{"formula": "Y2IrPd3Ge4", "sg": "P4mm, #99", "xc": "r2SCAN", "maximum ρλ over the transport axes [×10⁻¹⁶ Ω m²]": 39.5}
{"formula": "K4U3S10", "sg": "I4mm", "xc": "r²SCAN+rVV10", "degree of spin polarization of the current [%]": 98}
{"formula": "Ba2AlGe", "sg": "Amm2, #38", "xc": "r2SCAN", "computed band gap [eV]": 0.00}
{"formula": "La2GeO4Se", "sg": "Pbcm, #57", "xc": "r2SCAN", "n(Ge 4p) per atom summed over filled states": 1.0, "occupied Ge 4p band center relative to the valence band maximum [eV]": -6.05, "n(O 2p) per atom summed over filled states": 4.9, "occupied O 2p band center relative to the valence band maximum [eV]": -4.40, "n(Se 4p) per atom summed over filled states": 4.7, "occupied Se 4p band center relative to the valence band maximum [eV]": -1.31}
{"formula": "VMnRhIr", "sg": "Pmmm, #47", "xc": "r2SCAN", "Fermi-level DOS including spin-orbit effects [per eV per atom]": 0.95, "cohesion energy calculated with SO coupling [eV/atom]": 5.33}
{"formula": "La2Rh3Ir2B4", "sg": "Fmmm", "xc": "r2SCAN", "first-neighbor distance r(Rh–B) [Å]": 2.14, "first-neighbor distance r(Ir–B) [Å]": 2.19, "first-neighbor distance r(La–B) [Å]": 3.06}
{"formula": "Rb3NaNp3S8", "sg": "R-3m", "xc": "r²SCAN+rVV10", "energy above the ground-state hull [meV/atom]": 52, "atomisation energy per atom [eV/atom]": 4.58, "calculated density [g/cm^3]": 4.79, "spin-orbit-corrected formation energy per atom [eV/atom]": -1.718}
{"formula": "C10H9Cl2NO3", "sg": "P-1, #2", "xc": "r²SCAN+rVV10", "V/N [Å3/atom]": 10.5}